Calculated properties

With r²SCAN+rVV10, we obtain for Fe7Ga in I4/mmm (+3% biaxial strain in the (110) plane) a volume of 12.0 Å³ per atom.
With DFT-r2SCAN, we obtain for ZnSiBi<sub>2</sub> in I-42d (remark: metallic, and in good metals electrons carry most of the heat; the lattice part leaves out scattering by electrons, so may be too high) a lowest optical phonon at the zone centre (negative if imaginary) of 35.64 cm⁻¹, a mean lattice thermal conductivity at 300 K of 9.875 W/(m K), a lattice thermal conductivity across the c axis at 300 K of 9.937 W/(m K), a lattice thermal conductivity along the c axis at 300 K of 9.752 W/(m K) and a mean lattice thermal conductivity at 300 K with a single isotope of each element of 10.03 W/(m K).
Calculations on Zn<sub>2</sub>Pb<sub>2</sub>Se<sub>3</sub>Te in R3m with PET-OMAD-S (machine-learned potential) yield a volume of 30.7 Å³ per atom.
With DFT-PBEsol, we obtain for LaZn3 in Pmmn a calculated band gap of 0.00 eV.
With DD-r²SCANH, we obtain for ordered Ga<sub>0.6</sub>Al<sub>0.4</sub>As in R3m a calculated smallest direct gap of 1.782 eV. Experiment gives Ga0.6Al0.4As (alloy, F-43m) a band gap of 1.92 eV (film, 296 K, band-edge photoluminescence peak energy, composition by AES).
Calculations on Al<sub>4</sub>CuRh<sub>3</sub> in P4/mmm with DFT-r2SCAN yield a density of states within about 0.2 eV of the Fermi level of 0.214 states/eV per atom.
Calculations on PtSSe in R-3m (+5.4% shear strain between [1-100] and [0001]) with MN12-L yield a calculated smallest direct gap of 1.177 eV.
With DFT-HSE06, we obtain for Al<sub>2</sub>Mo<sub>3</sub>Ta<sub>3</sub>C<sub>4</sub> in P3m1 a density of states within about 0.4 eV of the Fermi level of 0.468 states/eV per atom.
With PET-OMat-S (machine-learned potential), we obtain for InAg<sub>5</sub> in C2/m a bulk modulus of 81 GPa.
Calculations on LaCu2GeSi in I4mm with DFT-HSE06 yield a calculated band gap of 0.00 eV.
Calculations on Be<sub>5</sub>MgS<sub>2</sub>Te<sub>4</sub> in P3m1 (-3% uniaxial strain along [0001]) with CHGNet 0.3.0+D3(BJ) (machine-learned potential) yield a lowest optical phonon at the zone centre (negative if imaginary) of 14.83 cm⁻¹.
Calculations on GaSc<sub>3</sub>O in P6<sub>3</sub>/mmc with DFT-PBEsol (remark: doubtful) yield a resistivity at 300 K of 119.6 μΩ cm.
With DFT-r2SCAN, we obtain for VLiF<sub>6</sub> in C2/m (-2.4% uniaxial strain along [001]) a volume of 12.4 Å³ per atom.
Calculations on W<sub>2</sub>YNaO<sub>8</sub> in I-4 with DFT-PBEsol yield a shear modulus (Hill average) of 28.81 GPa, a Young's modulus (Hill average) of 77.39 GPa, an elastic constant C11 of 148.7 GPa, an elastic constant C12 of 68.48 GPa and an elastic constant C13 of 45.96 GPa.
Calculations on PdCd in Pm-3m (on the lattice of PdIn) with TM yield a density of states within about 0.2 eV of the Fermi level of 0.416 states/eV per atom.
Calculations on GaIr<sub>2</sub>Ti in I4/mmm with PET-OMat-S (machine-learned potential) yield a shear modulus (Hill average) of 87.14 GPa, a Young's modulus (Hill average) of 231.6 GPa, an elastic constant C11 of 307.7 GPa, an elastic constant C12 of 185.7 GPa, an elastic constant C13 of 188.9 GPa and an elastic constant C33 of 289.6 GPa.
With PBEsol+SOC, we obtain for Na<sub>2</sub>Cs<sub>2</sub>SeTe in P4mm a volume of 35.8 Å³ per atom.
With MACE-MPA-0 (machine-learned potential), we obtain for Ga<sub>3</sub>Al<sub>3</sub>Ni<sub>4</sub>Mo<sub>2</sub> in I4/mmm a lowest optical phonon at the zone centre (negative if imaginary) of -91.59 cm⁻¹.
Calculations on Zn5S4Te in Imm2 with DD-r²SCANH yield a calculated band gap of 2.57 eV.
Calculations on Pb<sub>2</sub>Cd<sub>2</sub>SSe<sub>3</sub> in P3m1 with DFT-PBEsol yield a volume of 31.3 Å³ per atom.
With HSE03, we obtain for Pd2Tl3 in P-3m1 a calculated band gap of 0.00 eV.
With DFT-HSE06, we obtain for PbGaZn<sub>2</sub>Li in I-4m2 (on the lattice of LiZn2GaAl) a density of states within about 0.2 eV of the Fermi level of 0.160 states/eV per atom.
Calculations on Cs2NaRhF6 in Fm-3m (+3% biaxial strain in the (001) plane) with DFT (LDA) yield a calculated band gap of 1.83 eV.
Calculations on Sr<sub>5</sub>BaSSe<sub>3</sub>Te<sub>2</sub> in Cm with DFT-PBEsol yield a volume of 32.1 Å³ per atom.
With DFT-PBEsol, we obtain for CsK2Br3 in Immm a lowest optical phonon at the zone centre (negative if imaginary) of 41.75 cm⁻¹, a mean electronic relative permittivity of 2.636 and a long-wavelength refractive index (mean over directions) of 1.624.
With vdW-DF3-opt2, we obtain for Ga2B2AsBi3 in C2 a density of states within about 0.4 eV of the Fermi level of 0.073 states/eV per atom and an energy of mixing from Ga4AsBi3 and B4AsBi3 in the I-42m structure of 56.98 meV/atom.
Calculations on GaBaH<sub>5</sub> in F-43m with MS2 (remark: doubtful: it includes the strain energy of another functional's geometry) yield a formation energy of -0.28 eV per atom.
With DFT (LDA), we obtain for In2AgZn in Pm (remark: doubtful) a mean Fermi velocity of 11.15 10⁵ m/s.
Calculations on TaWNb2P4 in Fmm2 with PBEsol+DMFT yield a largest lasting moment of a d shell in the paramagnet of 0.073 μB, a largest instantaneous moment of a d shell of 1.712 μB and a mass enhancement of the quasiparticles of 1.042.
With DFT-r2SCAN, we obtain for Ca<sub>5</sub>SeS<sub>3</sub>Te in Cm (on the lattice of Sr5SeS3Te) a lowest optical phonon at the zone centre (negative if imaginary) of 49.74 cm⁻¹, a mean electronic relative permittivity of 4.695 and a long-wavelength refractive index (mean over directions) of 2.167.
Calculations on GaIn<sub>3</sub>P<sub>2</sub>Sb<sub>2</sub> in R3m with AM05 (remark: doubtful: it includes the strain energy of another functional's geometry) yield a formation energy of -0.14 eV per atom.
Calculations on CuSrH<sub>3</sub> in Cmc2<sub>1</sub> (at 2.5 GPa) with DFT-r2SCAN yield a lowest optical phonon at the zone centre (negative if imaginary) of 105.0 cm⁻¹, a mean electronic relative permittivity of 5.744 and a long-wavelength refractive index (mean over directions) of 2.397.